| Crystal | Symmetry | System | Functional | Remark | Isotropic surface stress f (tensile positive) [N/m] |
|---|---|---|---|---|---|
| Ho7PtI12(11-20) slab | R-3, rhombohedral | outermost layer I, subsurface I | r2SCAN+rVV10 | 4f levels left out | 0.0 |
| TbZrSb(101) slab | I4/mmm, tetragonal | outermost layer half a layer of Zr, subsurface Tb | r2SCAN+rVV10 | - | 1.1 |
| TiGeSb | P4/nmm | (001) surface, ending in Sb over Ti | r²SCAN | - | 0.5 |
| Ba5Nb4O15 | P-3m1 | (0001) surface, ending in Ba over 3 O | r²SCAN | - | 0.0 |
| YPd2Ga3(10-11) slab | P6/mmm, hexagonal | outermost layer half a layer of Ga, subsurface Pd | r²SCAN | - | 1.6 |
| Au2Sb3Xe2F19(01-1) slab | P-1, triclinic | outermost layer half a layer of F, subsurface F, half a layer of F and Sb | r2SCAN+rVV10 | - | 0.2 |
| mawbyite (PbFe2(AsO4)2(OH)2) | - | (001) surface, outermost layer half a layer of PbO2, subsurface As | r2SCAN+U | - | 0.7 |
| MgInGaF6(0001) slab | P312, trigonal | outermost layer half a layer of In, subsurface 3 F | r²SCAN | - | 0.1 |
| LaPt2Ge2(10-1) slab | P2_1/c, monoclinic | outermost layer half a layer of Pt, subsurface Pt, LaGe, Ge, Ge, LaGe, Pt, 2 Pt and Pt | r²SCAN | - | 0.7 |
| Ho2AlSi2(121) slab | Immm, orthorhombic | outermost layer Ho, subsurface Si | r²SCAN | - | 1.2 |
| LaYCu2Si2(10-10) slab | P-3m1, trigonal | outermost layer CuSi, subsurface LaY | r²SCAN | - | 0.1 |
| Ta2B(100) slab | I4/mcm, tetragonal | outermost layer Ta, subsurface B | r²SCAN | - | 2.7 |
| Nb4FeP | P4/mcc | (100) surface, ending in half a plane of P over Nb | r²SCAN | - | 0.8 |
| BaAu3Ge(100) slab | P4/nmm, tetragonal | outermost layer half a layer of Au, subsurface BaAuGe | r²SCAN | - | 0.6 |
| Y2Mg3Ag2(010) slab | C2/m, monoclinic | outermost layer Y2Mg3Ag2, subsurface Y2Mg3Ag2 | r²SCAN | - | 0.1 |
| CsAgBr2(021) slab | Cmcm, orthorhombic | outermost layer Cs, subsurface Br | r2SCAN+rVV10 | - | 0.2 |